With HSE06, we obtain for LaY2In (I-4m2) an average DOS within approximately ±0.2 eV of the Fermi level of 0.963 states/eV per atom and a ⟨v_F⟩ of 2.841 10⁵ m/s. With LDA, we obtain for RhNb3 (Fm-3m, #225) an average DOS within approximately ±0.2 eV of the Fermi level of 0.680 states/eV per atom and a ⟨v_F⟩ of 3.690 10⁵ m/s. With r²SCAN, we obtain for the (100) surface of CuPd2Hf (Pmmn, #59) (9.1-Å-thick slab) an average DOS within approximately ±0.2 eV of the Fermi level of 0.488 states/eV per atom. With LDA, we obtain for the (001) surface of CuZr4Se4S4 (F-43m, #216) (15.6-Å-thick slab) an average DOS within approximately ±0.2 eV of the Fermi level of 0.255 states/eV per atom. Calculations on the (110) surface of Ru2NiAl3 (P4/mmm) (6.3 Å film) with HSE06 yield an average DOS within approximately ±0.2 eV of the Fermi level of 0.271 states/eV per atom. With r²SCAN, we obtain for the (101) surface of Al2CuSc3 (P4/mmm, #123) (9.2-Å-thick slab) an average DOS within approximately ±0.2 eV of the Fermi level of 0.649 states/eV per atom. Calculations on the (100) surface of PdZr2H2 (I4/mmm, #139) (7.9-Å-thick slab) with HSE06 yield an average DOS within approximately ±0.2 eV of the Fermi level of 0.592 states/eV per atom. With PBEsol, we obtain for Cu7Rh3 (C2/m, #12) an average DOS within approximately ±0.2 eV of the Fermi level of 0.951 states/eV per atom, a Hill shear modulus of 60.18 GPa, a Hill-averaged Young's modulus of 164.1 GPa, a ν (Hill average) of 0.364, a polycrystalline longitudinal sound velocity of 5.212 km/s and a polycrystalline transverse sound velocity of 2.413 km/s. Calculations on the (001) surface of Ga2CuSc (Cmcm, #63) (9.5-Å-thick slab) with r²SCAN+SOC yield an average DOS within approximately ±0.2 eV of the Fermi level of 0.452 states/eV per atom. Calculations on Bi2AuSb (R-3m, #166) with r²SCAN-L yield an average DOS within approximately ±0.2 eV of the Fermi level of 0.480 states/eV per atom and a ⟨v_F⟩ of 11.53 10⁵ m/s. With r²SCAN, we obtain for ScPdNiGa (F-43m) an average DOS within approximately ±0.2 eV of the Fermi level of 0.524 states/eV per atom and a ⟨v_F⟩ of 5.623 10⁵ m/s. With HSE06, we obtain for Al3CuRu2 (Cmmm, #65) an average DOS within approximately ±0.2 eV of the Fermi level of 0.231 states/eV per atom. With r²SCAN, we obtain for the (100) surface of Ir8Hf (I4/mmm, #139) (8.2-Å-thick slab) an average DOS within approximately ±0.2 eV of the Fermi level of 1.255 states/eV per atom. With rev-vdW-DF2, we obtain for the (10-10) surface of SnPd6La2 (P-3m1, #164) (9.9-Å-thick slab) (remark: doubtful) an average DOS within approximately ±0.2 eV of the Fermi level of 0.647 states/eV per atom. Calculations on the (101) surface of VTi4Ge3 (I4/mcm, #140) (6.6-Å-thick slab) with PBEsol yield an average DOS within approximately ±0.2 eV of the Fermi level of 1.133 states/eV per atom. With vdW-DF3-opt2, we obtain for a (001) slab of Rh2B (approximately 8 Å thick) an average DOS within approximately ±0.2 eV of the Fermi level of 1.046 states/eV per atom. With r²SCAN, we obtain for In2PdIrMg4 (P-6m2, #187) an average DOS within approximately ±0.2 eV of the Fermi level of 0.477 states/eV per atom. Calculations on a (11-20) slab of Ag2LaCa2Ge2 (thickness ≈ 11 Å, indices referred to the ordered cell, Au substituted for the outermost Ag) with vdW-DF-cx yield an average DOS within approximately ±0.2 eV of the Fermi level of 0.495 states/eV per atom. Calculations on a (001) film of SrZn (about 12 Å thick, with Si for the outermost Zn) with r²SCAN (remark: doubtful: the cells may differ in a second way, such as a distortion that only some of them made, so their differences needn't come from the stated change) yield an average DOS within approximately ±0.2 eV of the Fermi level of 0.741 states/eV per atom. Calculations on the (010) surface of SnBa2Ge (Amm2, #38) (7.7-Å-thick slab) with r²SCAN+rVV10 yield an average DOS within approximately ±0.2 eV of the Fermi level of 0.911 states/eV per atom. With BEEF-vdW, we obtain for the (001) surface of YZn3 (Pnma) (14.9 Å film) an average DOS within approximately ±0.2 eV of the Fermi level of 0.634 states/eV per atom. With r²SCAN+SOC, we obtain for the (001) surface of Ta2Hf2C3 (C2/m, #12) (5.3-Å-thick slab) an average DOS within approximately ±0.2 eV of the Fermi level of 0.491 states/eV per atom. Calculations on the (001) surface of FeHfGe (P4/nmm, #129) (18.7-Å-thick slab) with PBEsol yield an average DOS within approximately ±0.2 eV of the Fermi level of 0.494 states/eV per atom. With r²SCAN, we obtain for the (110) surface of rocksalt CeN (7.1-Å-thick slab) an average DOS within approximately ±0.2 eV of the Fermi level of 2.108 states/eV per atom. With MGGAC, we obtain for a (110) slab of MoTi2Mg (approximately 9 Å thick, indexed in the unit cell of the ordered structure) an average DOS within approximately ±0.2 eV of the Fermi level of 1.113 states/eV per atom. With r²SCAN, we obtain for Cu2BaSi (P6_3/mmc, #194) an average DOS within approximately ±0.2 eV of the Fermi level of 0.362 states/eV per atom. With rMS-RPBEl, we obtain for CuAlSe2 (R3m) an average DOS within approximately ±0.2 eV of the Fermi level of 0.063 states/eV per atom. Calculations on Fe4PtNi3 (R3m) with r²SCAN yield an average DOS within approximately ±0.2 eV of the Fermi level of 0.996 states/eV per atom, a degree of spin polarisation around E_F of -71.16 % and a maximum atom-resolved spin moment of 3.039 μB. With PBEsol, we obtain for the (11-20) surface of Al3CuNi3 (R3m, #160) (4.0-Å-thick slab) an average DOS within approximately ±0.2 eV of the Fermi level of 0.961 states/eV per atom, a degree of spin polarisation around E_F of -39.06 % and a maximum atom-resolved spin moment of 0.680 μB. Calculations on the (311) surface of Pt (Fm-3m, #225) (5.9-Å-thick slab) with r²SCAN+SOC yield an average DOS within approximately ±0.2 eV of the Fermi level of 1.088 states/eV per atom. With r²SCAN+SOC, we obtain for the (110) surface of Zr6Hf3N (Cmc2_1, #36) (8.3-Å-thick slab) an average DOS within approximately ±0.2 eV of the Fermi level of 0.981 states/eV per atom. Calculations on the (001) surface of MgY2 (Cmcm) (13.5 Å film) with r²SCAN yield an average DOS within approximately ±0.2 eV of the Fermi level of 1.283 states/eV per atom.